Computed values

* TiVMoN3 in P3m1: SevenNet-0 (machine-learned potential) shear modulus (Hill average) 65.74 GPa, Young's modulus (Hill average) 185.6 GPa, elastic constant C11 454.1 GPa, elastic constant C12 325.6 GPa, elastic constant C13 298.2 GPa, elastic constant C33 402.7 GPa